Simulation summary

An O atom (neighbours Ga at 1.80 Å (which has 4 O), Zn at 1.89 Å (3 O), Zn at 2.05 Å (4 O); 2.66 Å from the defect) at an O vacancy holding two H (charge +1; as two H on metals; the missing O was bonded to 2 In, 1 Ga and 1 Zn; nearest metals In at 2.1 Å, In at 2.1 Å, Ga at 2.3 Å, Zn at 2.8 Å and Ga at 3.3 Å) in amorphous 3:1:2 indium-gallium-zinc oxide was studied in r2SCAN (remark: a learned potential made the glass; this form is never the stable one in HSE06), where its ¹⁷O Fermi contact term equals -19.4 MHz, its smallest-magnitude principal component of the oxygen-17 hyperfine interaction equals -1.6 MHz, its intermediate-magnitude ¹⁷O A-tensor principal component equals -1.7 MHz and its ¹⁷O HFC tensor principal value of greatest magnitude equals -54.9 MHz.
Within r2SCAN, an O atom (neighbours Zn at 1.94 Å (which has 4 O), In at 2.16 Å (6 O), In at 2.21 Å (4 O), In at 2.22 Å (5 O); 2.89 Å from the defect) at an O vacancy holding two H (charge +1; as H2; the missing O was bonded to 2 In and 2 Zn; nearest metals In at 2.1 Å, Zn at 2.3 Å, In at 2.6 Å, Zn at 3.0 Å and Ga at 3.4 Å) in amorphous 1:1:2 indium-gallium-zinc oxide (remark: not checked against measurements; a learned potential made the glass; it may ionize in a larger cell; this form is never the stable one in HSE06) is found to have a ¹⁷O Fermi contact term of -96.0 MHz, a smallest-magnitude principal component of the oxygen-17 hyperfine interaction of -87.0 MHz, an intermediate-magnitude ¹⁷O A-tensor principal component of -87.0 MHz and a ¹⁷O HFC tensor principal value of greatest magnitude of -112 MHz.
Within r2SCAN, an O atom (neighbours Ga at 1.84 Å (which has 3 O), Zn at 1.92 Å (4 O), Zn at 1.96 Å (4 O); 2.9 Å from the defect) at an O vacancy (charge +1; the missing O was bonded to 1 Ga and 2 Zn; nearest metals Ga at 1.8 Å, Zn at 1.9 Å, Zn at 2.6 Å, Zn at 2.8 Å and Zn at 2.9 Å) in amorphous Ga-Zn mixed oxide with a molar Ga-to-Zn ratio of 1:5 (remark: not checked against measurements; a learned potential made the glass; this form is never the stable one in HSE06) is found to have a ¹⁷O Fermi contact term of -45.3 MHz, a smallest-magnitude principal component of the oxygen-17 hyperfine interaction of -33.3 MHz, an intermediate-magnitude ¹⁷O A-tensor principal component of -33.6 MHz and a ¹⁷O HFC tensor principal value of greatest magnitude of -69.1 MHz.
An O atom (neighbours In at 2.07 Å (which has 6 O), In at 2.20 Å (6 O), In at 2.24 Å (6 O), In at 2.42 Å (5 O); 2.53 Å from the defect) at an O vacancy (charge +1; the missing O was bonded to 2 In and 1 Ga; nearest metals Ga at 1.9 Å, In at 2.0 Å, In at 2.7 Å, In at 3.3 Å and In at 3.5 Å) in amorphous In-Ga mixed oxide with a molar In-to-Ga ratio of 2:1 was studied in HSE06 on r2SCAN geometries (remark: not checked against measurements; a learned potential made the glass; it may ionize in a larger cell; this form is never the stable one in HSE06), where its ¹⁷O Fermi contact term equals -60.9 MHz, its smallest-magnitude principal component of the oxygen-17 hyperfine interaction equals -52.1 MHz, its intermediate-magnitude ¹⁷O A-tensor principal component equals -52.3 MHz and its ¹⁷O HFC tensor principal value of greatest magnitude equals -78.4 MHz.
An O atom (neighbours Ga at 1.88 Å (which has 4 O), Zn at 1.92 Å (4 O), Ga at 1.94 Å (4 O), Ga at 2.34 Å (5 O); 2.44 Å from the defect) at an O vacancy holding two H (charge +1; as two H on metals; the missing O was bonded to 2 In and 2 Zn; nearest metals In at 2.0 Å, In at 2.2 Å, Zn at 2.2 Å, Zn at 2.3 Å and Ga at 3.4 Å) in low-density amorphous InGaZnO4 (5.24 g/cm³) was studied in r2SCAN (remark: a learned potential made the glass; this form is never the stable one in HSE06), where its ¹⁷O Fermi contact term equals -21.1 MHz, its smallest-magnitude principal component of the oxygen-17 hyperfine interaction equals -4.9 MHz, its intermediate-magnitude ¹⁷O A-tensor principal component equals -5.4 MHz and its ¹⁷O HFC tensor principal value of greatest magnitude equals -52.9 MHz.
An O atom (neighbours Zn at 1.91 Å (which has 4 O), Zn at 1.97 Å (4 O), Zn at 2.01 Å (4 O), Ga at 2.15 Å (5 O); 2.49 Å from the defect) at interstitial H (charge 0; as H on metal; nearest metals Zn at 1.7 Å, In at 2.0 Å, Zn at 2.8 Å, Zn at 2.9 Å and Zn at 3.0 Å) in amorphous In-Ga-Zn oxide (In:Ga:Zn = 2:1:3) was studied in r2SCAN (remark: a learned potential made the glass; the structure isn't a minimum in HSE06; this form is never the stable one in HSE06), where its ¹⁷O Fermi contact term equals -18.0 MHz, its smallest-magnitude principal component of the oxygen-17 hyperfine interaction equals -1.6 MHz, its intermediate-magnitude ¹⁷O A-tensor principal component equals -1.8 MHz and its ¹⁷O HFC tensor principal value of greatest magnitude equals -50.5 MHz.
An O atom (neighbours Zn at 1.92 Å (which has 4 O), Zn at 1.95 Å (4 O), In at 2.20 Å (5 O), In at 2.28 Å (5 O); 2.63 Å from the defect) at an O vacancy holding two H (charge +1; as two H on metals; the missing O was bonded to 1 In, 1 Ga and 2 Zn; nearest metals In at 1.8 Å, Zn at 2.2 Å, Zn at 2.2 Å, Ga at 2.3 Å and Zn at 3.5 Å) in amorphous 2:1:1 indium-gallium-zinc oxide was studied in r2SCAN (remark: a learned potential made the glass; the structure isn't a minimum in HSE06; this form is never the stable one in HSE06), where its ¹⁷O Fermi contact term equals -16.1 MHz, its smallest-magnitude principal component of the oxygen-17 hyperfine interaction equals -3.1 MHz, its intermediate-magnitude ¹⁷O A-tensor principal component equals -3.3 MHz and its ¹⁷O HFC tensor principal value of greatest magnitude equals -41.9 MHz.
Within HSE06 on r2SCAN geometries, an O atom (neighbours Ga at 1.93 Å (which has 4 O), In at 2.25 Å (6 O), Zn at 2.25 Å (5 O), In at 2.32 Å (5 O), In at 2.55 Å (6 O); 2.96 Å from the defect) at an O vacancy (charge +1; the missing O was bonded to 1 In, 1 Ga and 1 Zn; nearest metals In at 2.2 Å, Ga at 2.5 Å, Zn at 2.6 Å, Zn at 2.7 Å and In at 3.4 Å) in amorphous 3:2:1 indium-gallium-zinc oxide (remark: not checked against measurements; a learned potential made the glass; it may ionize in a larger cell; this form is never the stable one in HSE06) is found to have a ¹⁷O Fermi contact term of -136 MHz, a smallest-magnitude principal component of the oxygen-17 hyperfine interaction of -131 MHz, an intermediate-magnitude ¹⁷O A-tensor principal component of -132 MHz and a ¹⁷O HFC tensor principal value of greatest magnitude of -145 MHz.